Simulation summary

orthorhombic Mn3Rb2S4 (Ibam, no. 72), temperature: 300 | r2SCAN+rVV10 (remark: without scattering by spins) | lattice thermal conductivity in its best direction at 300 K by the Boltzmann equation in r2SCAN: 2.21 W/(m K) | mean lattice thermal conductivity with one isotope of each element at 300 K by the Boltzmann equation in r2SCAN: 1.88 W/(m K) | lattice thermal conductivity along a at 300 K by the Boltzmann equation in r2SCAN: 2.21 W/(m K) | lattice thermal conductivity along b at 300 K by the Boltzmann equation in r2SCAN: 1.94 W/(m K) | lattice thermal conductivity along c at 300 K by the Boltzmann equation in r2SCAN: 1.47 W/(m K)